(112̄0) Al₃PAs₂ surface (No. 156), 10.0 Å film / HSEsol / calculated bandgap: 1.48 eV
(112̄0) CoPd surface (No. 166), 8.0 Å film / PBE / work function: 4.54 eV
(110) CaB₆ surface (No. 221), 14.7 Å film / PBEsol (remark: doubtful: it includes the strain energy of another functional's geometry) / surface energy σ: 3.11 J/m²
Ni3Al2Sb2 (Cm), (010) surface, 9.8 Å film / r2SCAN / work function: 4.72 eV
(010) BaPd₂SbBi surface (No. 25), 7.3 Å film / PBE / near-Fermi-level density of states (DOS, window half-width ≈ 0.2 eV): 0.818 states/eV per atom
Sr₂FeO₄, (001) slab, about 12 Å thick (on the ordered crystal's own axes), with Pb for the outermost Sr / PBEsol / calculated bandgap: 0.00 eV
Hf₂TiC₃ (No. 71) / LAK / near-Fermi-level density of states (DOS, window half-width ≈ 0.4 eV): 0.124 states/eV per atom
ordered Sc₀.₂₅In₀.₂₅Ga₀.₅N (No. 1) / PET-MAD-S 1.6 (machine-learned potential) / formation energy: -0.78 eV atom⁻¹
RuNiAl2 (P4/mmm) / SevenNet-0 (machine-learned potential) / B_0: 220 GPa
Ti₃CN₂ (No. 12) / SevenNet-l3i5 (machine-learned potential) / Hill-averaged shear modulus G_H: 155.6 GPa / VRH Young's modulus: 388.6 GPa / Poisson's ratio from the Hill-averaged bulk and shear moduli: 0.249 / longitudinal sound velocity v_l (polycrystalline): 9.490 km s⁻¹ / polycrystalline transverse sound velocity: 5.484 km s⁻¹ / Debye temperature from elastic constants: 846.2 K
GeSb (Fm-3m), (001) surface, 11.4 Å film / LDA / surface energy σ: 0.45 J/m²
ordered Mg₀.₅Zn₀.₅O (No. 31) / PBE / length of lattice vector a: 3.301 Å / cell parameter along the b axis: 5.672 Å / c-axis lattice parameter: 5.241 Å
CoAuCu₂Sn₄ (No. 156) / r2SCAN / near-Fermi-level density of states (DOS, window half-width ≈ 0.4 eV): 0.439 states/eV per atom
Sb₂Te₃ (No. 166), atomically thin sheet, 1 layer / PBE+D3(BJ) / calculated direct gap E_g,dir: 0.969 eV
VMoN₂ (No. 164), neutral vanadium-on-molybdenum antisite, 36-atom cell / PBE / average outward displacement of the defect's nearest neighbors: -0.036 Å / maximum host-atom displacement Δr_max: 0.037 Å
ordered InSe₀.₅S₀.₅ (No. 160), atomically thin sheet, 3 layers / PBE+D3 (remark: doubtful) / electron affinity: 5.08 eV
ordered InAs₀.₅P₀.₅ (No. 156) / GFN1-xTB (tight binding) / Hill-averaged shear modulus G_H: 19.52 GPa / VRH Young's modulus: 52.88 GPa / stiffness matrix element C11: 88.09 GPa / stiffness matrix element C12: 48.82 GPa / stiffness matrix element C13: 40.55 GPa / stiffness matrix element C33: 109.5 GPa
(001) alpha-cristobalite SiO₂ surface (No. 92), 8.8 Å film / PBE+D3 (remark: doubtful: it includes the strain energy of another functional's geometry) / surface energy σ: 1.96 J/m² [experimental value: SiO2 (amorphous): mean surface energy = 0.26 J/m² (296 K, total surface energy (enthalpy), heat of solution)]
(112̄0) YAlO₃ surface (No. 167), 5.3 Å film / optB88-vdW / electron affinity: 2.36 eV
SiGe (R-3m) / HSE06@PBE / calculated bandgap: 0.97 eV [experimental value: Si0.5Ge0.5 (alloy, amorphous): optical gap = 1.45 eV (film, hydrogenated a-Si,Ge:H, about 50 at.% Ge, glow discharge, Tauc plot)]
PbGe2 (P-6m2) / PBEsol / near-Fermi-level density of states (DOS, window half-width ≈ 0.4 eV): 0.248 states/eV per atom
(001) TaNb₂C₃ surface (No. 71), 19.0 Å film / PET-MAD-S 1.6 (machine-learned potential) / surface energy σ: 3.28 J/m²
Zr2Au (I4/mmm), (101) surface, 6.3 Å film / PBEsol / work function: 3.56 eV
(010) In₂AlPAs₂ surface (No. 8), 8.4 Å film / PBE / ionization potential (IP): 5.20 eV